Simulation summary

r2SCAN gives GaMoO₂ (P2/c, No. 13) a highest magnetic moment on any atom of 0.43 μB, a magnetization of 0.00 T and an abs(P(EF)) of 0.00 %.

r2SCAN predicts that the (103) ordered MgSn₀.₅Ge₀.₅Sb₂ surface (I4̄, No. 82) has a surface energy of 0.55 J/m^2.